Simulation summary

With RPBE on rescaled rev-vdW-DF2 geometries, we obtain for Ta substituted for one Ti atom 2.2 Å below the TiN(100) surface (remark: the same calculation in rev-vdW-DF2 missed its lab check on pure metals) a substitution energy E_sub (Ta on the Ti site, elemental solid reference states) of 1.57 eV.